Simulation summary

When the point defect Sb_Te in zincblende TeZn (charge state -1) is calculated with PBEsol, the distance from Sb to Zn (the 4 nearest Zn) is 2.54 Å and the stretching force constant between Sb and Zn (the 4 nearest Zn) is 6.0 eV/Å².